formula, space group, system, method, remark, energy relative to the I-43d structure [meV/atom]
beta-Si3N4, P63/m, -, PET-MAD-S 1.6+D3(BJ) (machine-learned potential), -, -82.38
phenacite-type germanium(IV) nitride, -, P63 before optimization, optB86b-vdW, doubtful: it includes the strain energy of another functional's geometry, -30.50